{"compound": "trigonal Si30BC28N", "space_group": "#143", "system": "temperature: 300, carriers: electrons, doping: 19", "method": "AMSET in r²SCAN", "electron mobility at room temperature (AMSET) [cm²/(V s)]": 1300, "S (AMSET, ne = 10¹⁹ cm⁻³, T = 300 K) [μV K⁻¹]": -314, "maximum n-type power factor at room temperature (AMSET) [μW/(cm K²)]": 26.7}